Computed values

At the HSE06 hybrid DFT level, In4Hg3CdLa4Mg4 (space group No. 215) shows a volume of 26.3 Å³ per atom.
According to r2SCAN meta-GGA, In3ScN4 (space group No. 215) has a Poisson's ratio ν_H in the Hill approximation of 0.339, a longitudinal wave speed c_L in a polycrystal of 5.899 km s⁻¹, a polycrystalline shear wave velocity of 2.909 km s⁻¹ and an elastic Debye temperature θ_D of 391.1 K.
At the r2SCAN meta-GGA level, Si6CSn4Ge (space group No. 1) ((010) in-plane biaxial strain of -1.5%) shows a lattice parameter a of 5.550 Å, a length of lattice vector b of 6.909 Å, a unit-cell parameter c of 7.899 Å, a theoretical density of 4.581 g cm⁻³, a mean NN distance of 2.263 Å and a shortest bond length from Sn to its first coordination sphere of 2.507 Å.
According to DFT-LDA, C10H12P2O4 (space group No. 2) has an electron effective mass m* of 1.70 m0.
According to vdW-DF-cx, MgCaSTe (space group Amm2) has a calculated minimum direct band gap of 1.333 eV.
At the CHGNet 0.3.0 (machine-learned potential) level, CdZrF6 (cadmium hexafluorozirconate) (space group No. 148) (remark: doubtful: the cell is unstable against strain in DFT) shows an elastic modulus C44 of 18.15 GPa, a Poisson's ratio ν_H in the Hill approximation of 0.057, a longitudinal wave speed c_L in a polycrystal of 2.337 km s⁻¹, a polycrystalline shear wave velocity of 1.601 km s⁻¹ and an elastic Debye temperature θ_D of 195.7 K.
According to r2SCAN meta-GGA, HgZn4SSe4 (space group R3m) has an electron effective mass m* of 0.10 m0.
At the GFN1-xTB (tight binding) level, PtS (platinum(II) sulfide) (space group No. 84) shows an electron effective mass m* of 0.48 m0.
According to DFT (PBEsol), Ba4TiRu3O12 (space group R-3m) (at 5 GPa) has a net spin moment of 0.12 μ_B/atom.
According to r2SCAN meta-GGA, HfAl2BaO6 (space group No. 123) has a formation energy per atom of -3.19 eV/atom.
According to r2SCAN meta-GGA, Fr2NiF6 (space group Fm-3m) (+1.5% biaxial strain in the (001) plane) has a volume of 21.0 Å³ per atom.
According to HSE06+D3, IrNO2F6 (space group No. 65) has a lattice parameter a of 7.041 Å, a length of lattice vector b of 6.776 Å, a unit-cell parameter c of 5.710 Å, a theoretical density of 4.294 g cm⁻³ and a mean NN distance of 1.655 Å.